Computed values

CaSe2O5 in No. 15 by MACE-MPA-0+D3(BJ) (machine-learned potential) => formation energy from the elements -1.69 eV/atom
Sn2Ge2SeTe3 in No. 6 by r2SCAN+rVV10 => formation energy from the elements -0.18 eV/atom
Pd3Ag2Bi in No. 65 by optB88-vdW => formation energy from the elements -0.11 eV/atom
RhNi6Ag in No. 123 by DFT-r2SCAN (remark: doubtful: it includes the strain energy of another functional's geometry) => formation energy from the elements 0.12 eV/atom
CsMg4PAs2 in P4/mmm by OFR2 => formation energy from the elements -0.73 eV/atom
CrPtF6 in No. 163 by DFT-r2SCAN => formation energy from the elements -2.14 eV/atom
CdAl2Te4 in No. 111 by DFT-HSE06 => formation energy from the elements -0.59 eV/atom
SnZn7Se4Te4 in Pm by r2SCAN+rVV10 => formation energy from the elements -0.37 eV/atom
HfNbO4 in No. 119 by DFT-r2SCAN => formation energy from the elements -3.26 eV/atom
Fe9Co2Pt in P4/mmm by optPBE-vdW (remark: doubtful: it includes the strain energy of another functional's geometry) => formation energy from the elements -0.02 eV/atom
KClF6 in No. 166 by DFT (LDA) => formation energy from the elements -1.53 eV/atom
Al2CS in R-3m by DFT-r2SCAN => formation energy from the elements -0.53 eV/atom
NiPt4Al5 in No. 156 by DFT-r2SCAN => formation energy from the elements -0.50 eV/atom
Hf4AuAsO2 in No. 187 by DFT-PBEsol => formation energy from the elements -1.50 eV/atom
Mg3Pb3Cu4In4 in Cm, Cm order with 38% unlike pairs by PET-OMAD-S (machine-learned potential) => formation energy from the elements 0.06 eV/atom
ordered MnSe0.75S0.25 in No. 215 by DFT-HSE06 (remark: not the ground state; doubtful: it includes the strain energy of another functional's geometry) => formation energy from the elements -1.02 eV/atom